Calculated properties

RbLa3Hf4Sb2Te2O24 (P-3), face: (1 0 4) by DFT (r2SCAN) => share of the equilibrium shape on {104} 26 %